Within r2SCAN, of the electrons alone, at long wavelengths, Ra2ZnF6 in Fm-3m, no. 225 is found to have an optical refractive index of 1.590 and a birefringence of 0.000.

Measurements on ZnTe (cubic, F-43m) find a refractive index of 2.684 (at 10000 nm). Within r2SCAN, of the electrons alone, at long wavelengths, wurtzite ZnTe in P63mc is found to have an optical refractive index of 2.766 and a birefringence of 0.027.